{"formula": "C2InSbV4", "sg": "P-6m2", "case": "tungsten on the vanadium site (site 2 of 2), on 1 of 16 sublattice sites", "xc": "r2SCAN+SOC", "remark": "doubtful: it includes the strain energy of another functional's geometry", "substitution energy [eV]": 1.08}
{"formula": "β-AuTi3", "case": "silicon on the gold site, on 1 of 8 sublattice sites", "xc": "r2SCAN+SOC", "remark": "doubtful: it includes the strain energy of another functional's geometry", "substitution energy [eV]": -0.25}
{"formula": "AlAsGa4Sb4", "sg": "R3m", "case": "cadmium on the aluminum site, on 1 of 4 sublattice sites", "xc": "LDA", "remark": "doubtful: it includes the strain energy of another functional's geometry", "substitution energy [eV]": 0.87}
{"formula": "CNSiTi3", "sg": "P-3m1", "case": "germanium on the carbon site, on 1 of 8 sublattice sites", "xc": "r2SCAN", "substitution energy [eV]": 4.64}